Crystal  Space group  Functional  Result  measured
trigonal MnFeGa  P3̄m1  DFT (PBE)  magnetization M 0.1 μB/atom  -
hexagonal Hf₅Pt₃B  P6₃/mcm  r²SCAN+rVV10  mass per unit volume 15.86 g/cm^3; formation energy with respect to competing phases 63 meV/atom; cohesive energy of the solid 7.40 eV/atom; N(EF) 0.71 per eV per atom  -
tetragonal Mo₂B  -  DFT (PBE)  mass per unit volume 9.17 g/cm^3; formation energy with respect to competing phases 20 meV/atom; cohesive energy of the solid 6.61 eV/atom; N(EF) 0.73 per eV per atom  density = 9.1 g/cm³
Ba2RuCl6  Fm-3m  HSE06 hybrid DFT  theoretical lowest direct bandgap 3.20 eV  -